DFT results

When a pair of neutral Al and Xe atoms in vacuum (lowest state found, repulsive part of V(R), classical collision of moving Xe with stationary Al, lab-frame projectile energy) is calculated with scalar-relativistic r2SCAN (remark: not checked against measurements), the nuclear stopping cross section (at 587 eV) is 745 eV Å², the nuclear stopping cross section (at 1760 eV) is 1240 eV Å², the nuclear stopping cross section (at 5866 eV) is 2060 eV Å² and the nuclear stopping cross section (at 17598 eV) is 2890 eV Å². We ran scalar-relativistic r2SCAN on an isolated pair of neutral Be and Ta atoms (lowest electronic state found, classical scattering by the repulsive part of the potential, Ta striking Be at rest, by laboratory energy) (remark: not checked against measurements) and found that its nuclear stopping cross section (at 2108 eV) is 446 eV Å², its nuclear stopping cross section (at 6323 eV) is 753 eV Å², its nuclear stopping cross section (at 21078 eV) is 1170 eV Å² and its nuclear stopping cross section (at 63234 eV) is 1550 eV Å². When an isolated pair of neutral Ni and Zr atoms (lowest electronic state found, classical scattering by the repulsive part of the potential, Zr striking Ni at rest, by laboratory energy) is calculated with scalar-relativistic r2SCAN (remark: not checked against measurements), the nuclear stopping cross section (at 255 eV) is 444 eV Å², the nuclear stopping cross section (at 766 eV) is 860 eV Å², the nuclear stopping cross section (at 2554 eV) is 1660 eV Å² and the nuclear stopping cross section (at 7663 eV) is 2630 eV Å². We ran scalar-relativistic r2SCAN on an isolated pair of neutral S and In atoms (lowest electronic state found, classical scattering by the repulsive part of the potential, S striking In at rest, by laboratory energy) (remark: not checked against measurements; the basis may hold a barely bound electron too tightly) and found that its nuclear stopping cross section (at 3838 eV) is 815 eV Å². We ran scalar-relativistic r2SCAN on a pair of neutral Ge and Sn atoms in vacuum (lowest state found, repulsive part of V(R), classical collision of moving Sn with stationary Ge, lab-frame projectile energy) (remark: not checked against measurements) and found that its nuclear stopping cross section (at 263 eV) is 557 eV Å², its nuclear stopping cross section (at 790 eV) is 1080 eV Å², its nuclear stopping cross section (at 2634 eV) is 2030 eV Å² and its nuclear stopping cross section (at 7903 eV) is 3190 eV Å². When a pair of neutral Zn and W atoms in vacuum (lowest state found, repulsive part of V(R), classical collision of moving Zn with stationary W, lab-frame projectile energy) is calculated with scalar-relativistic r2SCAN (remark: not checked against measurements), the nuclear stopping cross section (at 136 eV) is 230 eV Å², the nuclear stopping cross section (at 407 eV) is 441 eV Å², the nuclear stopping cross section (at 1356 eV) is 844 eV Å² and the nuclear stopping cross section (at 4067 eV) is 1430 eV Å². We ran scalar-relativistic r2SCAN on a pair of neutral Ni and Os atoms in vacuum (lowest state found, repulsive part of V(R), classical collision of moving Os with stationary Ni, lab-frame projectile energy) (remark: not checked against measurements) and found that its nuclear stopping cross section (at 424 eV) is 620 eV Å², its nuclear stopping cross section (at 1272 eV) is 1230 eV Å², its nuclear stopping cross section (at 4241 eV) is 2410 eV Å² and its nuclear stopping cross section (at 12723 eV) is 4100 eV Å². We ran scalar-relativistic r2SCAN on an isolated pair of neutral Tl and Pb atoms (lowest electronic state found, classical scattering by the repulsive part of the potential, Tl striking Pb at rest, by laboratory energy) (remark: not checked against measurements) and found that its nuclear stopping cross section (at 199 eV) is 629 eV Å², its nuclear stopping cross section (at 596 eV) is 1270 eV Å², its nuclear stopping cross section (at 1986 eV) is 2500 eV Å² and its nuclear stopping cross section (at 5959 eV) is 4310 eV Å².